First-principles data

CH₃C adlayer on the Al/Co-terminated CoAl(110) surface, periodic surface cell of 0.91 square nanometres | optB88-vdW//rev-vdW-DF2 (remark: not checked against measurements; a forced packing, past saturation) | mean reaction energy per adsorbate for forming the adlayer from CH₄(g) and H₂(g), at 9.9 nm⁻² 2.12 eV